Simulation summary

Calculations on TlBiCl6 (thallium bismuth chloride) [R-3m, rhombohedral] with WC yield an average volume per atom of 32 Å³ per atom.